clean copper (111) surface, reaction HfCl4 → HfCl3* + Cl* at a full inhibitor layer of phenylphosphonic acid (bound by PhPO3H2 → PC6H6O3* + ½ H2; 4.7 per nm²), 10 Pa gas pressure, 1.48 nm² cell by transition-state theory on rev-vdW-DF2//r2SCAN+rVV10 (remark: not checked against measurements; from a constrained structure, not a true saddle; the final products' energy is unknown; the inhibitors move aside, over an unknown barrier; the top may be a constrained point on the way into the layer; with estimated vibrations) -> log10 of the net rate per site in s⁻¹, ignoring competing reactions (150 °C) -38.8, log10 of the net rate per site in s⁻¹, ignoring competing reactions (250 °C) -31.3, log10 of the net rate per site in s⁻¹, ignoring competing reactions (350 °C) -26.2
amorphous Si3N4 with surface densities of 4.3 NH2 and 4.3 NH per nm², reaction NH2* + APTES → C9H22NO3Si* + NH3 (APTES = (3-aminopropyl)triethoxysilane), 10 Pa gas pressure, 1.16 nm² cell by transition-state theory on optB88-vdW//r2SCAN+rVV10 (remark: r2SCAN+rVV10 missed its lab check on sticking probabilities; a higher saddle may lie on the way; crowded by its periodic images; its edge-sharing tetrahedra may be unusually reactive; one patch of a glass that a learned potential made; the slab has a lower form) -> log10 of the net rate per site in s⁻¹, ignoring competing reactions (150 °C) -6.7, log10 of the net rate per site in s⁻¹, ignoring competing reactions (250 °C) -5.6, log10 of the net rate per site in s⁻¹, ignoring competing reactions (350 °C) -5.4, log10 of the net rate per site in s⁻¹, ignoring competing reactions (450 °C) -5.2
bare TiN(100), reaction EtI → I* + C2H5* (EtI = iodoethane), 1.16 nm² cell, gas at 10 Pa by transition-state theory on r2SCAN+rVV10 (remark: this method missed its lab check on sticking probabilities; no saddle was found; the product can fall back, so it assumes a further step that takes 1 s) -> log10 of the net rate per site in s⁻¹, ignoring competing reactions (150 °C) 4.3, log10 of the net rate per site in s⁻¹, ignoring competing reactions (250 °C) 4.3, log10 of the net rate per site in s⁻¹, ignoring competing reactions (350 °C) 4.2, log10 of the net rate per site in s⁻¹, ignoring competing reactions (450 °C) 2.9
amorphous HfO2 with 6.7 OH per nm², carrying the product of O-H* + RuCpEt(CO)2 → O-RuEt(CO)2* + CpH, reaction RuEt(CO)2* + H2 → RuH(CO)2* + C2H6, 1.19 nm² cell, gas at 10 Pa by transition-state theory on r2SCAN+rVV10 (remark: not checked against measurements; one patch of a glass that a learned potential made; the precursor's own reaction is doubtful) -> log10 of the net rate per site in s⁻¹, ignoring competing reactions (150 °C) -2.7, log10 of the net rate per site in s⁻¹, ignoring competing reactions (250 °C) -1.6, log10 of the net rate per site in s⁻¹, ignoring competing reactions (350 °C) -0.9, log10 of the net rate per site in s⁻¹, ignoring competing reactions (450 °C) -0.3
clean molybdenum (110) surface, reaction MoCl5 → MoCl4* + Cl* at a full inhibitor layer of (dimethylamino)dimethyl(3,3,3-trifluoropropyl)silane (bound by SiMe2(C2H4CF3)(NMe2) → SiC7H15NF3* + ½ H2; 2.0 per nm²), 10 Pa gas pressure, 1.54 nm² cell by transition-state theory on rev-vdW-DF2//r2SCAN+rVV10 (remark: not checked against measurements; from a constrained structure, not a true saddle; other bonds change too; the adsorbed precursor is ionized, so this holds only at about one per cell; the top may be a constrained point on the way into the layer; with estimated vibrations) -> log10 of the net rate per site in s⁻¹, ignoring competing reactions (250 °C) 2.4, log10 of the net rate per site in s⁻¹, ignoring competing reactions (400 °C) 3.2, log10 of the net rate per site in s⁻¹, ignoring competing reactions (550 °C) 2.6
clean tungsten (110) surface, reaction Mo(NMe2)4 → Mo(NMe2)3* + NMe2* (Mo(NMe2)4 = tetrakis(dimethylamido)molybdenum) at a full inhibitor layer of aniline (bound by aniline → C6H6N* + ½ H2; 2.7 per nm²), 10 Pa gas pressure, 1.48 nm² cell by transition-state theory on rev-vdW-DF2//r2SCAN+rVV10 (remark: not checked against measurements; from a constrained structure, not a true saddle; its electronic state is in doubt; the final products' energy is unknown; with estimated vibrations) -> log10 of the net rate per site in s⁻¹, ignoring competing reactions (150 °C) -46.9, log10 of the net rate per site in s⁻¹, ignoring competing reactions (250 °C) -39.1, log10 of the net rate per site in s⁻¹, ignoring competing reactions (350 °C) -33.8
clean ruthenium (0001) surface, reaction [C4H9Si]H* + HfCl4 → [C4H9Si]HfCl3* + HCl at a full inhibitor layer of butylsilane (bound by SiH3(nBu) → SiC4H10* + H2; 6.3 per nm²), less one molecule per cell,, 10 Pa gas pressure, 1.57 nm² cell by transition-state theory on optB88-vdW//r2SCAN+rVV10 (remark: not checked against measurements; from a constrained structure, not a true saddle; other bonds change too; the reference layer relaxed to a lower form; the separated products may be too high; the top may be a constrained point on the way into the layer; with estimated vibrations) -> log10 of the net rate per site in s⁻¹, ignoring competing reactions (150 °C) -31.4, log10 of the net rate per site in s⁻¹, ignoring competing reactions (250 °C) -25.4, log10 of the net rate per site in s⁻¹, ignoring competing reactions (350 °C) -21.4
a-Al2O3 with a surface OH coverage of 7.2 per nm², reaction [C6H5N]H* + InCp → [C6H5N]In* + CpH (InCp = (cyclopentadienyl)indium) at a full inhibitor layer of aniline (bound by aniline + OH* → C6H6N* + H2O; 4.5 per nm²), 10 Pa gas pressure, 1.11 nm² cell by transition-state theory on rev-vdW-DF2//r2SCAN+rVV10 (remark: not checked against measurements; from a constrained structure, not a true saddle; one patch of a glass that a learned potential made; the final products' energy is unknown; the slab has a lower form; with estimated vibrations) -> log10 of the net rate per site in s⁻¹, ignoring competing reactions (150 °C) -41.6, log10 of the net rate per site in s⁻¹, ignoring competing reactions (250 °C) -33.6, log10 of the net rate per site in s⁻¹, ignoring competing reactions (350 °C) -28.1
Si(110), with one H on each top Si atom, reaction Si-H* + Hf(NEtMe)4 → Si-Hf(NEtMe)3* + HNEtMe (Hf(NEtMe)4 = tetrakis(ethylmethylamido)hafnium), 1.25 nm² cell, gas at 10 Pa by transition-state theory on rev-vdW-DF2//r2SCAN+rVV10 (remark: this method missed its lab check on sticking probabilities; a higher saddle may lie on the way; crowded by its periodic images) -> log10 of the net rate per site in s⁻¹, ignoring competing reactions (150 °C) -3.5, log10 of the net rate per site in s⁻¹, ignoring competing reactions (250 °C) -3.4, log10 of the net rate per site in s⁻¹, ignoring competing reactions (350 °C) -3.3, log10 of the net rate per site in s⁻¹, ignoring competing reactions (450 °C) -3.2
clean platinum (111) surface, reaction Hf(MeCp)2Me(OMe) → C14H19HfO* + H* (by C-H scission; Hf(MeCp)2Me(OMe) = methoxo(methyl)bis(methylcyclopentadienyl)hafnium), 10 Pa gas pressure, 1.07 nm² cell by transition-state theory on r2SCAN+rVV10 (remark: this method missed its lab check on sticking probabilities; assumes that the H is carried off; its electronic state is in doubt; with estimated vibrations) -> log10 of the net rate per site in s⁻¹, ignoring competing reactions (150 °C) 4.0, log10 of the net rate per site in s⁻¹, ignoring competing reactions (250 °C) 4.1, log10 of the net rate per site in s⁻¹, ignoring competing reactions (350 °C) 4.0, log10 of the net rate per site in s⁻¹, ignoring competing reactions (450 °C) 4.0
w-CoO(0001) with a bridging OH density of 5.7 × 10¹⁴ cm⁻² (Co native oxide model), reaction [C4H9O3P]* + Ru(tmm)(CO)3 → [C4H9O3P]Ru(tmm)(CO)2* + CO (Ru(tmm)(CO)3 = tricarbonyl(trimethylenemethane)ruthenium) at a full inhibitor layer of butylphosphonic acid (bound by BuPO3H2 → PC4H10O3* + H*; 2.8 per nm²), less one molecule per cell,, 10 Pa gas pressure, 1.40 nm² cell by transition-state theory on HSE06-D3(BJ)//r2SCAN+rVV10 (remark: not checked against measurements; an unconfirmed saddle; with estimated vibrations) -> log10 of the net rate per site in s⁻¹, ignoring competing reactions (150 °C) -13.6, log10 of the net rate per site in s⁻¹, ignoring competing reactions (250 °C) -11.1, log10 of the net rate per site in s⁻¹, ignoring competing reactions (350 °C) -9.3
amorphous MoO3 with 4.1 × 10¹⁴ OH/cm² (model of Mo native oxide), reaction Mo(C6H6)2 → C12H11Mo* + H* (by C-H scission, and then H2O leaves to the gas, taking the surface's OH with it), 10 Pa gas pressure, 1.46 nm² cell by transition-state theory on r2SCAN+rVV10 (remark: this method missed its lab check on sticking probabilities; a higher saddle may lie on the way; a lower path may exist; a structure isn't fully relaxed; an upper limit; its electronic state is in doubt; one patch of a glass that a learned potential made; other bonds change too; the path was followed in a higher electronic state) -> log10 of the net rate per site in s⁻¹, ignoring competing reactions (150 °C) 0.6, log10 of the net rate per site in s⁻¹, ignoring competing reactions (250 °C) 3.7, log10 of the net rate per site in s⁻¹, ignoring competing reactions (350 °C) 4.1, log10 of the net rate per site in s⁻¹, ignoring competing reactions (450 °C) 4.1